Simulation summary

With DD-PBE0, we obtain for F5 N2 Sb1 (#71) a calculated band gap of 10.30 eV.
With HSE06+D3(BJ), we obtain for Hf1 S8 Sn2 V1 (#156) (opposite spins on successive (0001) layers) (remark: doubtful) a calculated band gap of 0.33 eV.
Calculations on Sc2In3AlN6 (P3m1) with GW (G0W0 from r2SCAN) yield a calculated band gap of 2.13 eV.
With GAM, we obtain for Ru3 W1 (#44) (-4.5% strain along [001], no Poisson relaxation) a calculated band gap of 0.00 eV.
Calculations on C6 Si5 Sn1 (#146) with r²SCAN yield a calculated band gap of 2.74 eV.
With HSE, we obtain for Hf3Sn (Pm-3n) (on the lattice of Nb3Sn) a calculated band gap of 0.00 eV.
Calculations on B8 Co3 Fe5 (#8) with r²SCAN (remark: doubtful) yield a calculated band gap of 0.00 eV.
With HSE, we obtain for ilmenite-type zinc metagermanate (#148) a calculated band gap of 4.41 eV.